First-principles data

Task: estimate the HSE result for Co$_3$Ga$_2$Al [P4/mmm, tetragonal].
Answer: density of states within about 0.4 eV of the Fermi level 0.329 states/eV per atom

Q: What does LDA give for Fe2TlSnO6 [R3]?
A: The density of states within about 0.4 eV of the Fermi level is 0.515 states/eV per atom, the spin polarisation near the Fermi level is -5.90 % and the largest spin moment on one atom is 3.590 μB.

Task: estimate the GGA-PBEsol result for carbon replacing boron in MgRh$_2$PtB [P4/mmm, tetragonal] (1/8 substitution).
Answer: density of states within about 0.4 eV of the Fermi level 0.596 states/eV per atom

Task: estimate the HSE result for cobalt replacing titanium in 1T-titanium ditelluride (1/9 substitution).
Answer: density of states within about 0.4 eV of the Fermi level 0.232 states/eV per atom